PBEsol gives Al5Ga2P4Sb3 [R3m] a frequency of the lowest Γ-point optical mode (negative values denote imaginary frequencies) of 32.90 1/cm. r2SCAN predicts that B2AsSb [R3m] (uniaxial strain ε = -3% along [1-100]) has an a-axis length of 3.484 Å, a lattice parameter c of 17.51 Å, a volumetric mass density of 5.804 g/cm3, an average nearest-neighbor distance of 2.101 Å, a minimum first-shell distance around As of 2.055 Å and a maximum distance from As to its first-shell neighbors of 2.150 Å. PET-MAD-S 1.6 (machine-learned potential) predicts that ordered Ge3.5Si1.5C2 [R3m] (remark: without LO-TO splitting) has a top zone-centre optical mode of 864 1/cm. PET-MAD-S 1.6 (machine-learned potential) gives Cs2CaMgP2 [P-4m2] a Hill shear modulus of 16.75 GPa, a modulus of elasticity (Hill average) of 40.77 GPa, a stiffness matrix element C11 of 55.03 GPa, a stiffness matrix element C12 of 11.69 GPa, a stiffness matrix element C13 of 14.50 GPa and a stiffness matrix element C33 of 31.12 GPa. HSE06 gives ordered NbGe0.25Sn0.75 [P-43m] an average volume per atom of 29.2 Å3/atom. r2SCAN predicts that MgCa2TeS2 [C2/c] (remark: doubtful: the cell and its end members may not have kept one structure) has a mixing enthalpy with respect to Immm Ca2MgS3 and Immm Ca2MgTe3 of 58.26 meV/atom. HSE06 predicts that ordered Ge0.5Si0.5NbSb [P-4m2] has a N(E) within ~0.4 eV of EF of 0.167 states/eV per atom. PBEsol predicts that L12 Pd3Fe ((110) biaxial strain, ε = +1.5%) has a frequency of the lowest Γ-point optical mode (negative values denote imaginary frequencies) of 124.3 1/cm. r2SCAN gives ZnCdMgO3 [P3m1] (under an applied pressure of 5 GPa) a (V − V0)/V0 of -3.713 %. r2SCAN gives ZrTaCN [P63mc] an average volume per atom of 11.9 Å3/atom. HSEsol gives WZr2N [P63/mmc] a N(E) within ~0.2 eV of EF of 0.542 states/eV per atom. SevenNet-l3i5 (machine-learned potential) predicts that Cd2AgSc [Fm-3m] (remark: without LO-TO splitting) has a top zone-centre optical mode of 159 1/cm.